{"compound": "Ru3RhN", "space_group": "Pm-3m", "method": "DFT (PBE)", "minimum optical phonon frequency ω_min at the Γ point (imaginary modes negative) [cm-1]": -185.7}